potassium bismuthate (R-3, rhombohedral) by PBEsol (remark: doubtful) -> hole eff. mass (directional harmonic avg.) 4.352 m₀
palladium ditelluride (Pa-3, cubic) by PET-OMat-S (machine-learned potential) -> heat of formation -0.31 eV per atom [observed: PdTe2 (P-3m1): formation enthalpy -75.75 kJ/mol (298.15 K, solution calorimetry)]
PdNiSi2(010) surface (P21/m, monoclinic), 5.1 Å thick by r²SCAN -> calculated Eg 0.00 eV
TiNbCu4 (Amm2) by PET-OMAD-S (machine-learned potential) -> heat of formation 0.02 eV per atom
MgCdZn2S4(11-20) surface (P3m1, trigonal), 7.8 Å thick by PBEsol -> valence band maximum below the vacuum level 6.15 eV
CoCu3 (Pmmm), (110) surface, 4.1 Å film by PBEsol -> net spin moment 0.44 Bohr magnetons per atom
cubic Laves phase ZrV2, neutral antisite zirconium on the vanadium sublattice (Zr_V), 24-atom simulation cell, V-rich chemical potentials by PBEsol -> formation enthalpy 0.44 eV
Mg2PBr(11-20) surface (R3m, rhombohedral), 12.7 Å thick by PBE0@PBE -> valence band maximum below the vacuum level 5.97 eV
lanthanum aluminum germanide(110) surface (I41md, tetragonal), 7.7 Å thick by PBEsol -> average DOS within approximately ±0.2 eV of the Fermi level 0.503 states/eV per atom
HfZr2TiN4 (Pmm2, orthorhombic) by LDA (remark: doubtful: it includes the strain energy of another functional's geometry) -> heat of formation -2.14 eV per atom
nickel, zinc at a substitutional site (Zn_Ni), 1 in every 27 substituted by PBE -> average DOS within approximately ±0.4 eV of the Fermi level 1.486 states/eV per atom, spin polarization near the Fermi level -65.81 %, M_tot per cell 15.94 μ_B, largest local magnetic moment (spin contribution) 0.700 μ_B
trilithium arsenide (P6/mmm, hexagonal) by PBE -> heat of formation -0.60 eV per atom [observed: Li3As (P63/mmc): formation enthalpy -340 kJ/mol]
cadmium thiochromite (I41/amd, tetragonal), copper dopant on a cadmium site (Cu_Cd), 1 in every 4 substituted by LDA -> substitutional energy 0.43 eV
ordered WS1.75Te0.25 (P3m1, trigonal), chlorine dopant on a sulfur site (Cl_S) (site 2 of 7), 1 in every 21 substituted by PBE+D3(BJ) (remark: doubtful) -> M_tot per cell 0.365 μ_B, largest local magnetic moment (spin contribution) 0.060 μ_B
CsK5Cl6 (C2/m) by PET-OMat-S (machine-learned potential) -> heat of formation -2.09 eV per atom
MgZn2-type CaLi2(10-10) surface, 5.3 Å thick by PBEsol -> workfunction 2.86 eV
Ru2Ni (P-3m1) by PBEsol -> V/N 12.6 Å3/atom
Pd2Si (P31m), Al substituting for Si (site 2 of 2), 1 in 9 by PBEsol -> unit-cell edge length a 6.462 Å, c lattice constant 3.476 Å, mean dopant-site bond length (CN = 9) 2.505 Å, relative variation of the volume per atom 0.558 %
ordered PtTe0.5Se1.5 (P2/m, monoclinic) by PBE+D3(BJ) -> average DOS within approximately ±0.4 eV of the Fermi level 0.293 states/eV per atom
zinc monoxide(110) surface (F-43m, cubic), 9.7 Å thick by HSE06@PBE -> calculated minimum direct energy gap 2.796 eV [observed: bulk ZnO (zinc blende, F-43m): band gap 3.27 eV]
TaNbV2O10 (Pm) by PBE -> heat of formation -2.48 eV per atom
Rb2KAsCl5F (I4mm, tetragonal) by PBEsol (remark: doubtful) -> hole eff. mass (directional harmonic avg.) 3.437 m₀
H4MgCdO4 (C2/m, monoclinic), nanosheet, 1 ML by r2SCAN+D3(BJ) -> cleaving energy 0.61 J m⁻²
HfNbN2 (Pmma), neutral Nb-on-Hf antisite, 32-atom cell by PBE -> average DOS within approximately ±0.4 eV of the Fermi level 0.382 states/eV per atom
C54-titanium disilicide(010) surface, 12.3 Å thick by PBEsol -> average DOS within approximately ±0.2 eV of the Fermi level 0.503 states/eV per atom
Cd5ZnSeTe5 (P3m1), Br substituting for Te (site 4 of 5), 1 in 15 by SevenNet-l3i5 (machine-learned potential) -> substitutional energy -0.47 eV
CdHgSTe(11-20) surface (P3m1, trigonal), 8.7 Å thick by LDA -> conduction band minimum below the vacuum level 4.58 eV
NiCu9 (P-6m2, hexagonal), silver dopant on a copper site (Ag_Cu) (site 1 of 5), dopant: Ag, 11.1% by r²SCAN -> average DOS within approximately ±0.4 eV of the Fermi level 0.424 states/eV per atom, spin polarization near the Fermi level -16.50 %, M_tot per cell 0.273 μ_B, largest local magnetic moment (spin contribution) 0.322 μ_B
metallic silver(111) surface, 12.0 Å thick by RPBE -> average DOS within approximately ±0.2 eV of the Fermi level 0.297 states/eV per atom
TaW2ZrSe5S3 (Pm, monoclinic) by GFN1-xTB (tight binding) (remark: doubtful: it relaxed to a cell whose proportions differ from the given one's by over 8%) -> calculated Eg 0.00 eV
chalcopyrite silver selenogallate(110) surface (I-42d, tetragonal), 6.4 Å thick by PBEsol+D3(BJ) -> valence band maximum below the vacuum level 5.77 eV
BiSbSeTe2 (R3m, rhombohedral), nanosheet, 2-layer slab by LDA (remark: doubtful) -> conduction band minimum below the vacuum level 4.74 eV